Computed values

Compound & Case & Theory & Remark & Result \\
\hline
gaseous GaH2(vinyl) & - & PBE0-D3(BJ) & - & r(Ga-H) between the central atom and the ligand 1.554 Å; r(Ga-C) between the central atom and the ligand 1.938 Å; IAO net atomic charge on the central gallium atom 0.58 e; Bader partial charge on the Ga centre 1.23 e \\
gaseous GaH2(SiMe3)⁺ & doublet, cation of: dihydrido(trimethylsilyl)gallium & ωB97X-D3(BJ) & - & Ga–H interatomic distance (central atom to ligand) 1.546 Å; internuclear separation R(Ga–Si) 2.656 Å; bond angle ∠(H–Ga–H) 145 °; bond angle ∠(H–Ga–Si) 108 ° \\
gaseous GaH3(PMe3) & - & PBE0-D3(BJ) & - & r(Ga-H) between the central atom and the ligand 1.569 Å; r(Ga-P) between the central atom and the ligand 2.427 Å; IAO net atomic charge on the central gallium atom 0.05 e; Bader partial charge on the Ga centre 1.08 e \\
gaseous GaH2 & name: gallium dihydride & ωB97X-D3(BJ) & - & Ga–H interatomic distance (central atom to ligand) 1.589 Å; bond angle ∠(H–Ga–H) 120 ° \\
gaseous GaH(OMe)⁺ & singlet, cation of: hydrido(methoxo)gallium & ωB97X-D3(BJ) & - & Ga–H interatomic distance (central atom to ligand) 1.505 Å; internuclear separation R(Ga–O) 1.674 Å; bond angle ∠(H–Ga–O) 172 ° \\
gaseous GaH2(NMe2)⁻ & doublet, anion of: (dimethylamido)dihydridogallium & ωB97X-D3(BJ) & the ion is at best metastable & Ga–H interatomic distance (central atom to ligand) 1.617 Å; internuclear separation R(Ga–N) 1.930 Å; bond angle ∠(H–Ga–H) 116 °; bond angle ∠(H–Ga–N) 107 ° \\
gaseous GaH(OEt)⁺ & singlet, cation of: ethoxohydridogallium & ωB97X-D3(BJ) & - & Ga–H interatomic distance (central atom to ligand) 1.509 Å; internuclear separation R(Ga–O) 1.700 Å; bond angle ∠(H–Ga–O) 172 ° \\
gaseous GaHBr2 & - & PBE0-D3(BJ) & - & r(Ga-H) between the central atom and the ligand 1.534 Å; r(Ga-Br) between the central atom and the ligand 2.264 Å; IAO net atomic charge on the central gallium atom 0.61 e; Bader partial charge on the Ga centre 1.32 e \\
gaseous GaHFCl⁺ & doublet, cation of: chlorofluorohydridogallium & ωB97X-D3(BJ) & - & internuclear separation R(Ga–H) 1.513 Å; internuclear separation R(Ga–F) 1.700 Å; internuclear separation R(Ga–Cl) 2.429 Å; bond angle ∠(Cl–Ga–F) 91 °; bond angle ∠(Cl–Ga–H) 113 °; bond angle ∠(F–Ga–H) 156 ° \\
gaseous GaH(NMe2)2⁻ & doublet, anion of: bis(dimethylamido)hydridogallium & ωB97X-D3(BJ) & the ion is at best metastable & Ga–H interatomic distance (central atom to ligand) 1.635 Å; shortest Ga–N bond length (central atom to ligand) 1.927 Å; max. central atom-ligand distance d(Ga-N) 1.941 Å; smallest angle between Ga–H and Ga–N bonds at the same Ga atom 107 °; largest hydrogen–gallium–nitrogen bond angle 113 °; bond angle ∠(N–Ga–N) 103 ° \\
gaseous GaH(OEt)⁻ & singlet, anion of: ethoxohydridogallium & ωB97X-D3(BJ) & - & Ga–H interatomic distance (central atom to ligand) 1.744 Å; internuclear separation R(Ga–O) 1.911 Å; bond angle ∠(H–Ga–O) 94 ° \\
gaseous GaHMeCl⁺ & doublet, cation of: chlorohydrido(methyl)gallium & ωB97X-D3(BJ) & - & Ga–H interatomic distance (central atom to ligand) 1.528 Å; internuclear separation R(Ga–C) 2.294 Å; internuclear separation R(Ga–Cl) 2.054 Å; bond angle ∠(C–Ga–Cl) 103 °; bond angle ∠(C–Ga–H) 105 °; bond angle ∠(Cl–Ga–H) 152 ° \\
gaseous GaH3(py)⁻ & doublet, anion of: trihydrido(pyridine)gallium & ωB97X-D3(BJ) & - & Ga–H interatomic distance (central atom to ligand) 1.608 Å; internuclear separation R(Ga–N) 1.983 Å; smallest H–Ga–H bond angle 112 °; largest hydrogen–gallium–hydrogen bond angle 115 °; smallest angle between Ga–H and Ga–N bonds at the same Ga atom 105 °; largest hydrogen–gallium–nitrogen bond angle 107 ° \\
gaseous GaH2(iPr) & - & PBE0-D3(BJ) & - & r(Ga-H) between the central atom and the ligand 1.562 Å; r(Ga-C) between the central atom and the ligand 1.974 Å; IAO net atomic charge on the central gallium atom 0.59 e; Bader partial charge on the Ga centre 1.20 e \\
gaseous GaH3(NH3) & name: amminetrihydridogallium & ωB97X-D3(BJ) & - & Ga–H interatomic distance (central atom to ligand) 1.580 Å; internuclear separation R(Ga–N) 2.154 Å; bond angle ∠(H–Ga–H) 118 °; bond angle ∠(H–Ga–N) 98 ° \\
gaseous GaHBr⁻ & singlet, anion of: bromohydridogallium & ωB97X-D3(BJ) & - & internuclear separation R(Ga–H) 1.705 Å; internuclear separation R(Ga–Br) 2.562 Å; bond angle ∠(Br–Ga–H) 93 ° \\